Computed values

[r²SCAN] Pt2CdZn in P4/mmm: calculated band gap = 0.00 eV
[optB86b-vdW] Ti3WPd2 in Cmmm, #65, at 4.5 GPa: density of states within about 0.2 eV of the Fermi level = 0.954 states/eV per atom
[PET-MAD-S 1.6 (machine-learned potential)] Zn4S3Se in Pmm2, #25: volume = 20.3 Å³ per atom
[GGA-PBEsol] TaVNi6 in Cmmm: lowest optical phonon at the zone centre (negative if imaginary) = 117.0 cm⁻¹
[DFT-LDA] Sn2As2STe4 in P-3m1, on the lattice of Sn2Sb2STe4 (remark: without LO-TO splitting): highest zone-center phonon frequency = 193 cm⁻¹
[HSE] AgCuPbSiTe4 in I-4, #82: formation energy = -0.21 eV per atom
[GGA-PBEsol] WSi in P4/nmm, #129, -1% uniaxial strain along [100]: density of states within about 0.2 eV of the Fermi level = 0.231 states/eV per atom, mean Fermi velocity = 4.887 10⁵ m/s, energy relative to the unstrained cell = 1.286 meV/atom, uniaxial stress, positive in tension = -3.069 GPa
[r2SCAN+SOC] GeSi6C in P3m1: density of states within about 0.2 eV of the Fermi level = 0.070 states/eV per atom
[GGA-PBEsol] Mg3ScGaO6 in R3m, #160: bulk modulus = 147 GPa
[DFT-LDA] InAl4Sb5 in I-4, #82 (remark: without LO-TO splitting): highest zone-center phonon frequency = 317 cm⁻¹
[HSE] CsRb2Br3 in P-3m1, #164: formation energy = -1.94 eV per atom
[PET-OMAD-S (machine-learned potential)] InCu2Sn4 in R-3m, -1% biaxial strain in the (11-20) plane: energy relative to the unstrained cell = 0.994 meV/atom, mean in-plane stress, positive in tension = -0.684 GPa
[GGA-PBEsol] Mg2LiInSe4 in Cm, #8: formation energy = -1.01 eV per atom
[r2SCAN+D4] Na2Bi2O2SSe in P4mm, #99, -1.5% uniaxial strain along [001]: volume = 18.8 Å³ per atom
[GGA-PBEsol] Ti3MgN2 in P63/mmc, #194: resistivity at 300 K = 38.0 μΩ cm
[GGA-PBEsol] Rh2PtCu3 in Amm2, #38, +2.25% shear strain between [100] and [010] (remark: without LO-TO splitting): highest zone-center phonon frequency = 242 cm⁻¹